DFT results

amorphous In-Zn mixed oxide with a molar In-to-Zn ratio of 2:1, O atom (bonded to 2 In and 2 Zn; to 3 In and 1 Zn without the defect; 3.01 Å from the defect) at an O vacancy holding one H (charge -1; as H on metal; the missing O was bonded to 3 In and 1 Zn; nearest metals In at 1.8 Å, In at 2.0 Å, Zn at 2.1 Å, In at 3.2 Å and In at 3.4 Å) by HSE06 on r²SCAN geometries (remark: such values missed their lab check; a learned potential made the glass; it may ionize in a larger cell; metals trap two of the electrons, and in HSE06 such forms are almost never as stable as charge +1; includes a lasting rearrangement of the glass) -> quadrupole coupling C_Q of ¹⁷O 3.74 MHz
0.25 ML O(hcp)/Ru(0001)-(2×2), Br atom (bonded to Hf) of intact adsorbed HfBr4, adsorbate coverage of 0.99 per nm² by PBEsol ΔSCF on r²SCAN+rVV10 geometries (remark: not checked against measurements; partly dissociated, with a bond stretched by over 18%; a bond of the surface opens) -> core-level Br 3d5/2 binding-energy shift (relative to Br bonded to Hf in gaseous HfBr4, after adding the adsorbate-free surface's work function) -2.06 eV
amorphous HfO2 with 6.7 OH per nm², reaction O-H* + HfCp(NMe2)3 → O-Hf(C5H5)(NMe2)2* + HNMe2 (HfCp(NMe2)3 = (cyclopentadienyl)tris(dimethylamido)hafnium) at a full inhibitor layer of 3-hexyne (bound by hexyne + H* → C6H11*; 2.5 per nm²), less one molecule per cell,, 1.19 nm² cell, gas at 10 Pa by transition-state theory on optB88-vdW//r²SCAN+rVV10 (remark: not checked against measurements; one patch of a glass that a learned potential made; with estimated vibrations) -> Arrhenius activation energy of the reaction from the adsorbed state (250 °C) 0.72 eV, log10 of the rate constant of the reaction from the adsorbed state in s⁻¹ (250 °C) 4.5, log10 of the reaction probability per collision (250 °C) -2.1
the gas-phase abstraction Pt(CH3)3Cp + H → Pt(CH2)(CH3)2Cp + H2 by transition-state theory with Eckart tunneling on PBE0-D3(BJ)//ωB97X-D3(BJ) (remark: not checked against measurements) -> log10 of the rate constant in cm³ molecule⁻¹ s⁻¹ (100 °C, high-pressure limit) -13.4, log10 of the rate constant in cm³ molecule⁻¹ s⁻¹ (200 °C, high-pressure limit) -13.0, log10 of the rate constant in cm³ molecule⁻¹ s⁻¹ (300 °C, high-pressure limit) -12.7, log10 of the rate constant in cm³ molecule⁻¹ s⁻¹ (400 °C, high-pressure limit) -12.4
As substituting for Si at the Σ5 (310)[001] symmetric tilt grain boundary in fluorite CoSi2, most stable site, one solute atom per 0.89 nm² by DFT (r2SCAN) -> shortest As-Co distance from the solute 2.24 Å, shortest As-Si distance from the solute 2.41 Å, Bader charge of the As solute -0.84 e, Voronoi volume of the As solute 16.0 Å³
melt-quenched amorphous InGaZnO4 (quench rate 270 K/ps), O atom (neighbours Ga at 2.04 Å (which has 5 O), Zn at 2.10 Å (5 O), In at 2.25 Å (5 O), In at 2.29 Å (5 O); 3.76 Å from the defect) at an O vacancy holding one H (charge -1; as H on metal; the missing O was bonded to 2 In and 2 Zn; nearest metals Zn at 1.9 Å, In at 2.0 Å, In at 2.5 Å, Zn at 2.8 Å and In at 3.5 Å) by HSE06 on r²SCAN geometries (remark: such values missed their lab check; a learned potential made the glass; metals trap two of the electrons, and in HSE06 such forms are almost never as stable as charge +1; includes a lasting rearrangement of the glass) -> quadrupole coupling C_Q of ¹⁷O -2.49 MHz, field-gradient asymmetry η 0.28
reaction Si(CF3)Cl(g) + e⁻ → SiCl⁻(g) + CF3(g) by ωB97M-V//ωB97X-D3(BJ) (remark: not checked against measurements) -> thermochemical threshold energy at 0 K 1.93 eV
gas-phase reaction MnI(CO)5 → Mn(CO)5 + I by a collision-limit estimate on PBE0-D3(BJ) (remark: not checked against measurements) -> log10 of an upper bound on the high-pressure rate constant in s⁻¹ (200 °C) -6.2, log10 of an upper bound on the high-pressure rate constant in s⁻¹ (300 °C) -2.1, log10 of an upper bound on the high-pressure rate constant in s⁻¹ (400 °C) 0.7
single layer of SnS-type SnS, with +2% strain applied along zigzag at constant armchair lattice parameter, initialized polar and then relaxed by DFT (r2SCAN) (remark: not checked against measurements) -> 2D stress along the armchair axis (positive if tensile) 0.31 N/m, 2D stress along the zigzag axis (positive if tensile) 0.75 N/m
otherwise hydrogen-saturated 2×1 silicon (001) surface, band of the Ge-Si stretch of SiH3 bonded to Ge (2 modes per cell) at the reacting site after the step Si2H6(g) → SiH3* + SiH3* (at neighbouring atoms of two dimers in one row (bare Ge and bare Ge)), computational cell 2.4 nm² in area by r²SCAN+rVV10 (remark: the product may have lower forms) -> harmonic wavenumber (intensity-weighted mean) 349 cm-1, harmonic wavenumber with D in place of H 337 cm-1
the reaction CH2CHNH2* → CHCHNH2* + H* on Al/Ni-terminated NiAl(110) by harmonic transition-state theory on optB88-vdW//rev-vdW-DF2 (remark: the same calculation in rev-vdW-DF2 missed its lab check on barriers) -> log10 of the forward rate constant in s⁻¹ (200 °C) 5.4, log10 of the forward rate constant in s⁻¹ (300 °C) 6.6, log10 of the forward rate constant in s⁻¹ (400 °C) 7.5, log10 of the backward rate constant in s⁻¹ (300 °C, per site at unit coverages) 6.6, log10 of the reaction probability per collision from the gas (300 °C) -4.7
CoAl (cobalt monoaluminide) [Pm-3m], free-standing [111] NW (diameter 0.42 nm), 6 atoms per unit cell, composition Al3Co3, T = 300 K, transport along the wire axis by DFT-PBEsol (remark: not checked against measurements) -> ballistic conductance (Fermi level shifted by -0.2 eV) 2.81 G₀, ballistic conductance (Fermi level shifted by -0.1 eV) 3.14 G₀, ballistic conductance (Fermi level shifted by +0.1 eV) 3.36 G₀, ballistic conductance (Fermi level shifted by +0.2 eV) 2.27 G₀